| Formula | Space group | System | Functional | Remark | Result |
|---|---|---|---|---|---|
| HfZrGe2O8 | I-4 | - | WC | doubtful | hole mass (harmonic mean over directions) 1.434 m_e |
| HfZr2TiO8 | No. 10 | - | DFT (PBEsol) | doubtful | hole mass (harmonic mean over directions) 0.659 m_e |
| kochkarite (PbBi4Te7) | P-3m1 | - | PBE+D3(BJ) | - | hole mass (harmonic mean over directions) 0.075 m_e |
| InGaAl2O6 | No. 8 | - | DFT (PBE) | doubtful | hole mass (harmonic mean over directions) 3.930 m_e |
| HgBe3S2Se2 | No. 25 | - | DFT (PBEsol) | doubtful | hole mass (harmonic mean over directions) 0.626 m_e |
| CuBiNb2O6 | Pmm2 | - | DFT (PBEsol) | doubtful: the gap is so narrow that the bands may be inverted | hole mass (harmonic mean over directions) 0.752 m_e |
| yttrium oxyorthogermanate | No. 15 | +1.6% equibiaxial strain in (001) | DFT (PBE) | doubtful | hole mass (harmonic mean over directions) 2.198 m_e |
| Ga2PAs | P3m1 | - | r2SCAN meta-GGA | - | hole mass (harmonic mean over directions) 0.235 m_e |
| WMoO6 | C2/m | - | DFT (PBE) | doubtful: the gap is so narrow that the bands may be inverted | hole mass (harmonic mean over directions) 1.892 m_e |
| Al3P2As | No. 156 | - | r²SCAN+D3(BJ)-ATM | - | hole mass (harmonic mean over directions) 0.337 m_e; shear modulus (Hill average) 49.48 GPa; Young's modulus (Hill average) 124.9 GPa; elastic constant C11 163.1 GPa; elastic constant C12 54.86 GPa |
| WMo3S8 | No. 25 | - | PBE+D3(BJ) | - | hole mass (harmonic mean over directions) 0.694 m_e |
| WMo3S6Se2 | No. 8 | - | DFT (PBE) | - | hole mass (harmonic mean over directions) 0.804 m_e |
| HfZr3O8 | No. 115 | -2.4% (001) biaxial strain, out-of-plane dimension fixed | PBEsol+SOC | - | hole mass (harmonic mean over directions) 1.076 m_e |
| InGaN2 | No. 8 | ε_[010] = -0.5%, uniaxial | DFT (PBEsol) | doubtful: the gap is so narrow that the bands may be inverted | hole mass (harmonic mean over directions) 0.154 m_e |
| Li2TaNbO6 | No. 146 | ε_[11-20] = +1.2%, uniaxial | DFT (PBEsol) | - | hole mass (harmonic mean over directions) 2.071 m_e; energy relative to the unstrained cell 0.729 meV/atom; uniaxial stress, positive in tension 2.240 GPa |
| Al2PAs | No. 198 | - | DFT (PBEsol) | - | hole mass (harmonic mean over directions) 0.193 m_e |
| Ba2BiTaO6 | No. 148 | +2% (0001) biaxial strain, out-of-plane dimension fixed | DFT (PBEsol) | doubtful | hole mass (harmonic mean over directions) 0.430 m_e |
| cubic lead hafnate | - | at p = 3 GPa | GLLB-SC | - | hole mass (harmonic mean over directions) 0.612 m_e |
| calcium carbonate | No. 62 | +2.4% equibiaxial strain in (001) | r2SCAN meta-GGA | doubtful | hole mass (harmonic mean over directions) 2.802 m_e |
| Ca2ZrPbO6 | No. 123 | - | DFT-LDA | - | hole mass (harmonic mean over directions) 0.774 m_e; shear modulus (Hill average) 70.74 GPa; Young's modulus (Hill average) 185.1 GPa; elastic constant C11 253.6 GPa; elastic constant C12 153.2 GPa |
| TiGeO4 | P-421m | - | DFT-LDA | - | hole mass (harmonic mean over directions) 1.701 m_e |
| SnPbZr2O6 | No. 123 | - | DFT (PBEsol) | doubtful | hole mass (harmonic mean over directions) 0.422 m_e |
| TiSi2C3 | P3m1 | -4.5% biaxial strain in the (0001) plane | DFT (PBE) | - | hole mass (harmonic mean over directions) 0.826 m_e |
| In3GaTe4 | - | isolated sheet, in-plane strain: +4.5%, biaxial | BLYP | doubtful | hole mass (harmonic mean over directions) 1.103 m_e |